DFT results

crystal	space group	system	theory	remark	result
Zr2N2Se	P63/mmc	-	r2SCAN	without LO-TO splitting	highest Γ-point phonon frequency 646 cm^-1
HgCdS2	I-42d	-	r²SCAN+rVV10 and r²SCAN	signs depend on the cell's orientation	piezo constant e14 0.50 C/m²; piezo constant e36 0.55 C/m²
VMo3Se8	P-6m2	-	PBEsol+U	-	high-frequency dielectric constant 17.0; ionic dielectric constant 0.48; real part of the refractive index 4.12; n_max − n_min 1.775; normal-incidence reflectance below the band gap 0.371; electronic polarizability 49.2 Å³ per formula unit
CsC10	Im-3	at 600 K	r2SCAN	-	cubic anharmonic force as a percentage of the harmonic force at classical thermal displacements 13; percent of heat-carrying phonon scattering due to four-phonon processes 10; 100 × κC/(κP + κC) 48
SrHfGe2O7	C2	at T = 300 K	r2SCAN	-	lattice contribution to the thermal conductivity parallel to a 3.4 W m⁻¹ K⁻¹; κL,b 2.3 W m⁻¹ K⁻¹; lattice thermal conductivity κl in the c direction 4.2 W m⁻¹ K⁻¹
Rb2AgNbS4	Fddd	at 300 K	r²SCAN+rVV10	-	κ_lat 0.45 W m⁻¹ K⁻¹; isotopically pure lattice thermal conductivity 0.46 W m⁻¹ K⁻¹; lattice thermal conductivity at a grain size of 100 nm 0.41 W m⁻¹ K⁻¹; lattice thermal diffusivity 0.34 mm²/s; heat capacity at constant volume (Cv) 1.32 MJ/(m³ K); heat-capacity-weighted anharmonic phonon linewidth as a percentage of frequency 7.9
VMo2Se2S4	P3m1	-	r²SCAN+U+rVV10 and HSE06	-	high-frequency dielectric constant 12.5; ionic dielectric constant 0.09; real part of the refractive index 3.53; n_max − n_min 1.740; normal-incidence reflectance below the band gap 0.312; electronic polarizability 33.0 Å³ per formula unit
SnSbAsSe	R3m	-	r²SCAN+rVV10	has imaginary modes; without LO-TO splitting	highest Γ-point phonon frequency 255 cm^-1